Calculated properties

Compound & Space group & System & Functional & Remark & Result \\
\hline
amorphous In-Ga oxide (In:Ga = 1:2) & - & In atom (with a share of the trapped electrons; neighbours O at 2.15, 2.21, 2.22 and 2.33 Å; nearest metal Ga at 2.58 Å; 1.54 Å from the defect) at an O vacancy with one H 3.6 Å away (charge -1; as H on metal; the missing O was bonded to 1 In and 2 Ga; the metals nearest to the vacant site are In at 1.5 Å, Ga at 1.7 Å, In at 2.5 Å, Ga at 3.0 Å and Ga at 3.3 Å) & LAK ΔSCF on r2SCAN geometries & not checked against measurements; a learned potential made the glass; metals trap two of the electrons, and in HSE06 such forms are almost never as stable as charge +1; without the cell's charged background, about 0.2 eV higher per unit of positive charge & In 3d XPS binding energy shift vs. the mean over In atoms in the defect-free film -0.36 eV \\
wurtzite GaN & P6_3mc & magnesium incorporated on the gallium sublattice complexed with zinc incorporated on the gallium sublattice, charge 0, spin 1, about Cs symmetry, nucleus: Ga with 4 N at 1.94 to 1.95 Å, 4.91 Å from the atom with the most spin, mean of 2 alike & r2SCAN on HSE06 geometries & probably depends on the cell's size; the sign means little, as η is near 1 & ⁶⁹Ga quadrupole coupling constant 1.75 MHz \\
amorphous indium gallium zinc oxide (In:Ga:Zn = 3:1:2 in atomic ratio) with interstitial hydrogen & - & structure 3, 168 atoms per cell & HISS + transition-state theory with r2SCAN prefactors & a learned potential made the glass; the activation energy is too high, to judge by measurements; corrected for the glass's own relaxation & log₁₀ D_q (cm² s⁻¹), q = +1, at 100 °C -20.0; log₁₀ D_q (cm² s⁻¹), q = +1, at 200 °C -15.9; log₁₀ D_q (cm² s⁻¹), q = +1, at 300 °C -13.2; log₁₀ D_q (cm² s⁻¹), q = +1, at 400 °C -11.4 \\
the aqueous oxidation of the Si-Si bond of Si(OH)3-Si(OH)3 (a cluster model of silicon) by H2O2 & - & 3 further explicit waters, etchant at 1 mol/L, multistep oxidation & r2SCAN-D4/SMD//B3LYP-D4 & this method missed its lab check & reactant-complex free energy at 25 °C, referenced to the free reactants 4.8 kJ/mol; ΔG of the adduct intermediate with respect to the separate reactants at 25 °C 58.2 kJ/mol; G(TS2) − G(separated reactants) at 25 °C (TS2: Si–O formation, Si–Si and O–O cleavage, 2 H transfers) 38.8 kJ/mol; G_rel of the product complex (25 °C, reference: infinitely separated reactants) -587.7 kJ/mol \\
W & Pm-3n & Ti on W's site, the lowest of the inequivalent sites & RPBE on r2SCAN geometries & not checked against measurements & solution energy of Ti relative to bulk Ti -0.40 eV \\
amorphous In-Ga-Zn-O (In:Ga:Zn = 1:1:2) & - & O atom (neighbours Ga at 1.90 Å (which has 4 O), Zn at 2.20 Å (4 O), In at 2.24 Å (6 O), In at 2.25 Å (5 O)), melt-quench model no. 7, without defects, 1 eV smearing, energy calibration from the experimental ZnO peak position & LAK with a full core hole on r2SCAN geometries & not checked against measurements; a learned potential made the glass & oxygen K-edge photoabsorption cross section at peak 1 of 3 1.49 Mb; peak absorption cross section at the oxygen K edge (2nd peak out of 3) 0.65 Mb; O K-edge NEXAFS cross section at the 3rd of 3 maxima 0.49 Mb \\
Cl-for-O substitution in amorphous Ga-Zn oxide with 1 Ga to every 1 Zn & - & Fermi energy set to the CBM, with respect to ½Cl2 and ½O2 & r2SCAN & a learned potential made the glass; not checked against measurements; some of its traps are shallow in r2SCAN, and may ionise in a larger cell & σ of the defect formation energy E^f over all sampled sites for q = -1 0.41 eV \\
P migration along the Σ5 (210)[001] symmetric tilt grain boundary in fcc Rh & - & - & PBEsol & the same calculation in r2SCAN missed its lab check & total activation energy for diffusion along [001] 1.52 eV; total activation energy for diffusion along [1-20] 1.95 eV; activation energy difference relative to bulk diffusion, along the easiest direction -0.99 eV; activation enthalpy of s·δ·D_gb relative to volume diffusion, lowest-energy direction -2.87 eV \\
amorphous In-Zn oxide (In:Zn = 5:1) & - & O atom (bonded to 4 In; 2.74 Å from the defect) at an O vacancy holding one H (charge +1; as H on metal; the missing O was bonded to 3 In and 1 Zn; nearest metals In at 2.1 Å, In at 2.2 Å, In at 2.6 Å, Zn at 3.3 Å and In at 3.4 Å) & r2SCAN & such values missed their lab check; a learned potential made the glass & ¹⁷O C_Q -1.91 MHz; quadrupolar asymmetry parameter η_Q 0.65 \\
α-quartz SiO2 & P3221 & S on O's site next to a vacancy of O, charge +1, spin 1/2, about C1 symmetry, nucleus: S with 2 Si at 2.10 Å, part of the defect, 2.1 Å from the atom with the most spin & PBEsol on HSE06 geometries & this charge is never the stable one; the sign means little, as η is near 1 & ³³S NQCC 21.4 MHz \\
Zn on Al's site near the interface of amorphous Al2O3 on amorphous InGaZnO4 & - & 2.0 Å into the amorphous Al2O3 from interface 2, at a site bonded to 4 O & HSE06 & one site in one model; a metastable level; the glass itself may hold the carrier; this method missed its lab check; includes rebonding & ε_vert(0→-1) − E_VBM(a-InGaZnO4) 3.04 eV; E_relax after vertical transition (0 → -1) 2.09 eV; ΔQ = (Σ m_i ΔR_i²)^½ between charge states 0 and -1 11.3 amu^½ Å \\
fluorinated monoclinic HfO2(001) surface with 7.6 bridging F atoms per nm² & - & O atom (bonded to C, and to Hf of the surface) of intact adsorbed CO2, surface coverage 0.95 nm⁻² & PBEsol ΔSCF on r2SCAN+rVV10 geometries & not checked against measurements; one of several forms of this termination; the surface is metastable, as it has a lower form & O 1s core-electron binding energy shift (ΔCEBE) relative to O bound to C in an isolated CO2 molecule -0.45 eV \\
gaseous Fe(C2H4)(CO)4 & - & name: tetracarbonyl(ethylene)iron & G0W0@ωB97X-D3(BJ)//ωB97X-D3(BJ) & not checked against measurements & binding energy of occupied level 7, counted from the highest, with levels of like energy grouped 14.1 eV; binding energy of occupied level 8, counted from the highest, with levels of like energy grouped 14.7 eV; binding energy of occupied level 9, counted from the highest, with levels of like energy grouped 14.7 eV; binding energy of occupied level 10, counted from the highest, with levels of like energy grouped 14.7 eV; binding energy of occupied level 11, counted from the highest, with levels of like energy grouped 15.5 eV; binding energy of occupied level 12, counted from the highest, with levels of like energy grouped 15.7 eV \\
bare a-InGaZnO4 surface & - & one impact of a neutral 35 eV Ar atom, normal incidence, aimed at a point 0.1 Å from the middle of the widest gap between the top atoms, trajectory passing 1.13 Å from O 1.8 Å below the top and 1.83 Å from Zn 2.4 Å below the top, slab at 0 K & PBEsol on r2SCAN geometries & not checked against measurements; one trajectory, not a mean; a learned potential made the glass & residual energy change ΔE (relaxed slab and departed species at rest minus unperturbed slab and free projectile) 2.85 eV \\
(0001) face of beta-Si3N4 carrying 6.0 NH2 sites and 6.0 NH sites per nm² & - & band of the Si-N stretch of NH2 bonded to Si (2 modes per cell) at the reacting site before the step N-H* + SiMe3Cl → N-SiMe2Cl* + CH4, supercell cross-section 1.5 nm² & HSE06-D3(BJ) & - & mean bond distance of the stretching bonds 1.724 Å \\
bixbyite In2O3 & - & iridium incorporated on the indium sublattice, In site type: 6 × O at mean 2.18 Å, spin polarization 2 μB at q = +2 and 1 μB at q = +1 & HISS & such values missed their lab check & Franck–Condon energy E_FC in final charge state +2, from the ground-state geometry of initial charge state +1 0.84 eV; Huang–Rhys factor in charge state +2, starting from the geometry of charge state +1 18; effective harmonic phonon energy of the q = +2 potential energy curve in the +2/+1 configuration coordinate diagram 42 meV; Franck–Condon energy E_FC in final charge state +1, from the ground-state geometry of initial charge state +2 0.93 eV; Huang–Rhys factor in charge state +1, starting from the geometry of charge state +2 20; effective harmonic phonon energy of the q = +1 potential energy curve in the +2/+1 configuration coordinate diagram 43 meV \\
bulk CuCl & F-43m & etch reaction CuCl(s) + Hhfac(g) → Cu(hfac)(g) + HCl(g) & rev-vdW-DF2//r2SCAN+rVV10 & only r2SCAN+rVV10 has a lab check's verdict & ΔE_overall per atom removed 2.18 eV \\
near-interfacial O_i defect in a SiO2/Si3N4 stack & - & depth of 3.0 Å in amorphous SiO2 from interface 1, 2 Si neighbor(s) in charge state 0, 2 Si neighbor(s) in charge state -2 & HISS & one site in one model; the defect moves or rebonds away from this site; not converged with the cell's size; the same calculation in HSE06 missed its lab check & Fermi level above the amorphous Si3N4 VBM at which charge states 0 and -2 have equal formation energy 2.18 eV \\
amorphous Al2SiO5 & - & reaction Al-O + HBr → Al-Br + H-O of one molecule with one Al-O bond, at one 2.09 Å bond picked for a low transition state, with the attacked Al bonded to 5 O, and the leaving O to 1 Si and 2 Al at angles of 92° and 132° to the bond & rev-vdW-DF2 on r2SCAN+rVV10 geometries & the same calculation in r2SCAN+rVV10 missed its lab check on reaction energies; a learned potential made the glass; the search is unsure in glasses with a metal & net reaction energy E_rxn (reference: molecule in vacuum and empty glass matrix, negative values favorable) -0.10 eV \\
MoC & P-6m2 & interstitial iron & RPBE on r2SCAN geometries & not checked against measurements & solution energy of Fe relative to bulk Fe 5.50 eV \\
Y2O3 glass & - & reaction Y-O + NH3 → Y-NH2 + H-O of one molecule with one Y-O bond, one representative bond of length 2.44 Å between the attacked Y (bound to 6 O) and the departing O (bound to 4 Y, at 100°, 106° and 142° to the bond) & rev-vdW-DF2 on r2SCAN+rVV10 geometries & barely checked against measurements; a learned potential made the glass; other bonds change too; probably about 0.2 eV too low, to judge by coupled cluster on molecules; the search is unsure in glasses with a metal; includes the molecule's move from another atom, where it may react more easily; the attacked bond doesn't fully break & E_a (from the molecule's lowest state next to the bond) 1.49 eV \\
N on O's site near the interface of SiO2 on Si(001) & - & 5.5 Å into the amorphous SiO2 from interface 2, at a site bonded to 2 Si & HSE06 & one site in one model; this method missed its lab check & isotropic N-14 hyperfine coupling constant of the atom with the largest spin density, charge state 0 21.4 MHz \\
Zn/Ge co-doped rocksalt AlN with 12.5% Zn and 12.5% Ge on the cation sites & - & stress-free, Al36Zn6Ge6N48 SQS supercell, one configuration & r2SCAN+rVV10 & - & effective coordination number of nitrogen 5.9; mean bond length around N 2.037 Å \\
surface reaction CH3CH2OH(ads) → CH3CH2O(ads) + H(ads) on Ir(111) precovered with 1.9 ethylcyclopentadienyl groups per nm² & - & cell cross-section 1.61 nm^2 & rev-vdW-DF2 & - & d(O–H) at the transition state for the bond being cleaved 1.43 Å; ν_imag of the transition state (magnitude, slab frozen) 930 cm^-1; net Bader charge of the adsorbate at the transition state -0.26 e; zero-point energy contribution to the forward activation barrier -0.17 eV \\